DFT results

Hg2Zn3S3Se2 in R3m, neutral Zn interstitial, 40-atom cell, from the pure elements by HSE06 (remark: doubtful: it includes the strain energy of another functional's geometry) -> formation energy 2.52 eV
NiBa4 in Fdd2, neutral Ba vacancy (V_Ba) (13-fold site), 30-atom supercell, Ni-rich conditions by PBEsol -> formation energy 1.35 eV
CuAu3Ba2 in Fmmm, neutral Cu vacancy (V_Cu), relative to the pure elements, supercell of 36 atoms by PBEsol -> formation energy 0.03 eV
angelellite (Fe4As2O11), neutral Fe vacancy (V_Fe) (site 2 of 2), relative to the pure elements, supercell of 34 atoms by PBEsol (remark: not the ground state) -> formation energy 3.19 eV
PdCoV6 in Pm-3, neutral Pd vacancy (Vac_Pd), relative to the pure elements, supercell of 32 atoms by MS-B86bl (remark: doubtful: it includes the strain energy of another functional's geometry) -> formation energy 3.87 eV
ordered Si0.5Ge0.1875Sn0.3125 in P1, neutral Si vacancy (V_Si) (site 1 of 8), relative to the pure elements, supercell of 32 atoms by WC (remark: doubtful: it includes the strain energy of another functional's geometry) -> formation energy 1.43 eV
Au2BaO2 in I4_1/amd, neutral Ba vacancy (V_Ba), relative to the pure elements, supercell of 30 atoms by HSE06 (remark: doubtful: it includes the strain energy of another functional's geometry) -> formation energy 6.53 eV
WNb4Se10 in Cm, neutral Se vacancy (V_Se) (site 6 of 10), relative to the pure elements, supercell of 45 atoms by HSE06 (remark: doubtful: it includes the strain energy of another functional's geometry) -> formation energy 2.08 eV
Al6CuCo in Pmmm, neutral Cu antisite on the Co site (Cu_Co), relative to the pure elements, supercell of 32 atoms by AM05 (remark: doubtful: it includes the strain energy of another functional's geometry) -> formation energy 0.69 eV
RuPt4Pd in P4/mmm, neutral Pd vacancy, 54-atom cell, from the pure elements by HSE06 (remark: doubtful: it includes the strain energy of another functional's geometry) -> formation energy 1.17 eV
ordered ZrSe1.5Te0.5, neutral Zr vacancy (V_Zr) (next to 5 Se and 1 Te) in a sheet, relative to the pure elements, supercell of 24 atoms by HSE06 (remark: doubtful: it includes the strain energy of another functional's geometry) -> formation energy 6.02 eV
Cd7PbS8 in Amm2, neutral Cd vacancy (V_Cd) (site 2 of 4), relative to the pure elements, supercell of 32 atoms by PET-OMat-S (machine-learned potential) -> formation energy 2.73 eV
Al2InMgSr in Imm2, neutral O in an interstitial position (O_i), relative to the pure elements, supercell of 25 atoms by HSE06 (remark: doubtful: it includes the strain energy of another functional's geometry) -> formation energy -3.83 eV
YNi3AlB in P6/mmm, neutral C interstitial, 36-atom cell, from the pure elements by SevenNet-l3i5 (machine-learned potential) -> formation energy 1.12 eV
BiAlLa6 in P4/mmm, neutral La vacancy (V_La) (next to 4 Bi and 8 La), relative to the pure elements, supercell of 32 atoms by r2SCAN -> formation energy 1.00 eV
V5KS8 in C2/m, neutral vanadium vacancy (Vac_V) (site 1 of 3), relative to the pure elements, supercell of 28 atoms by PET-OMat-S (machine-learned potential) -> formation energy 2.55 eV
Ag3MnP2O8 in P-1, neutral O vacancy (site 4 of 4), 42-atom cell, from the pure elements by r²SCAN+rVV10 (remark: doubtful: it includes the strain energy of another functional's geometry) -> formation energy 4.04 eV
AgPdF4 in P2_1/c, neutral Pd antisite on the Ag site (Pd_Ag), relative to the pure elements, supercell of 24 atoms by r2SCAN -> formation energy 0.74 eV
Zr3Al2Zn3N8 in Cm, neutral Al antisite on the Zr site (Al_Zr) (site 1 of 2), relative to the pure elements, supercell of 32 atoms by LDA (remark: doubtful: it includes the strain energy of another functional's geometry) -> formation energy 2.17 eV
VSnS3Te in P3m1, neutral Sn vacancy, 24-atom cell, from the pure elements by r2SCAN (remark: doubtful: it includes the strain energy of another functional's geometry) -> formation energy 5.44 eV
Ga4CdO7 in C2/c, neutral Ga vacancy (V_Ga) (site 2 of 2), relative to the pure elements, supercell of 24 atoms by r2SCAN -> formation energy 10.05 eV
Mo3WP6As2 in Cm, neutral Mo antisite on the P site (Mo_P) (site 3 of 6), relative to the pure elements, supercell of 36 atoms by PBEsol -> formation energy 2.83 eV
Ba2BiNbO6 in R3, neutral Ba interstitial, 30-atom cell, from the pure elements by optB88-vdW (remark: doubtful: it includes the strain energy of another functional's geometry) -> formation energy 1.74 eV
PdFe15 in Pm-3m, neutral Pd antisite on the Fe site (Pd_Fe) (site 1 of 4), 32-atom supercell, Fe-rich conditions by PBEsol -> formation energy 0.22 eV